## HfV4C3 in P63/mmc
PET-MAD-S 1.6 (machine-learned potential) results
elastic constant C44: 9.48 GPa
Poisson's ratio (Hill average): 0.420

## Ti2Re2SSe7 in P3m1
r2SCAN+D3(BJ) results
formation energy: -0.70 eV per atom